DFT results

We ran r2SCAN+SOC on the BaIrP(001) surface [Cmce] (15.4 Å film) and found that its work function Φ is 3.9 eV. When the MgLaNi2P2(11-20) surface [P-3m1] (4.0 Å film) is calculated with DFT-PBEsol, the work function Φ is 3.6 eV. When the NbRh2Al(110) surface [P4/mmm] (6.1 Å film) is calculated with DFT (LDA), the work function Φ is 4.8 eV. We ran r2SCAN+D3(BJ) on Cl at the S position (site 2 of 2) in a sheet of W3MoS4Te4 (1 in 12) (remark: doubtful) and found that its work function Φ is 3.9 eV.